- a-HfO₂ with F coverage of 6.7 nm⁻², surface Hf atom (bonded to 4 O and 2 F, and to Cl of the adsorbate; 3.3 Å below the adsorbate-free surface's top heavy atom) beside reacted SiCl4 (split into Cl3Si (on O) and Cl (on Hf)), adsorbed at a surface density of 0.84 × 10¹⁴ per cm²: r²SCAN ΔSCF on r²SCAN+rVV10 geometries (remark: its lab check passed, but had no case like this; one small patch, and a learned potential made the glass; the surface is metastable, as it has a lower form; other products may be lower; less sure for a transition metal in a compound) Hf 4f7/2 binding energy shift relative to the substrate peak 0.61 eV, Hf 4f7/2 CLS in the initial-state approximation, relative to the substrate peak 0.50 eV, ΔBE_final(Hf 4f7/2) vs. substrate peak 0.11 eV
- HBr* → Br* + H* bond scission on Si-terminated Mo₃Si (110) pre-covered with 7.4 Br nm⁻², surface cell area 1.35 nm²: r²SCAN+rVV10//rev-vdW-DF2 (remark: the same calculation in rev-vdW-DF2 missed its lab check on clean surfaces' barriers; the layer rearranges into a higher form than its reference, and a lower one may exist) transition-state energy relative to the adsorbed reactant 1.04 eV, reverse activation barrier from the separately adsorbed products 1.21 eV, ETS relative to the gas-phase reactant 0.76 eV
- Q³ α-cristobalite SiO₂(101) surface (4.9 SiOH nm⁻²), band of the Hf-O stretch of OH bonded to Hf (mixed with the bend of OH bonded to Hf; the higher in wavenumber of 2 such; one mode per cell) at the reacting site before the step Hf-O-H* + ZrCl4 → Hf-O-ZrCl3* + HCl (earlier: HfCl4 binds at O-H and loses Cl as HCl, then H2O replaces the grafted group's Cl with OH, releasing HCl (three times)), cell area 1.6 nm²: rev-vdW-DF2 mean bond distance of the stretching bonds 1.998 Å
- GaP (space group F4̄3m), under (111)[112̄] shear, all other stress components relaxed: HSE06 on r²SCAN geometries (remark: on a coarse k-mesh that may miss the band edges) band gap at the r2SCAN maximum stress 0.00 eV
- Si diffusion along the Σ5 (310)[001] symmetric tilt grain boundary in bcc W: DFT-r2SCAN (remark: this method missed its lab check) Si interstitial(cy) migration barrier along [001] 2.70 eV, Si interstitial(cy) migration barrier along [13̄0] 2.70 eV
- HfC (space group Fm3̄m), Cd diffusing by the vacancy mechanism, C-site substitutional–vacancy pair, vacancy also on the C site: RPBE on r²SCAN geometries (remark: not checked against measurements; activation energies built on it missed their lab check) Em (3D) 3.57 eV, E_saddle,max (solute hops) − E_min (solute–vacancy pair) 2.24 eV
- monoclinic Ga₂O₃, Be-on-Ga substitution, Ga tetrahedral site, q = +1, defect density 1e20 cm⁻³, without phonon–carrier scattering: HSE06 (partly with r²SCAN force constants) + T-matrix and Boltzmann transport (remark: the same calculation in r2SCAN missed its lab check on dopants that give free carriers; the longest shear waves are probably too slow) average phonon-defect scattering rate at 1 THz due to the mass difference only 0.056 ns⁻¹
- Ti₅Si₃-on-Ti₅Si₃(0001) thermal ALD (Si/Ti-terminated starting surface, TiI₄ pulse then SiH₂Cl₂ pulse), doses: 10 Pa for 2 s then 100 Pa for 10 s, with 5 s purges: a mean-field microkinetic model on r²SCAN+rVV10//rev-vdW-DF2 (worse than guessing on published processes) (remark: this model missed its lab check; some by-products' volatility is assumed; etching; that may be false, as this functional puts deposition too far uphill; the amount may depend on the film's assumed reach) net per-cycle Si growth at 400 °C -2.6 atoms/nm², net per-cycle Ti growth at 400 °C -4.3 atoms/nm²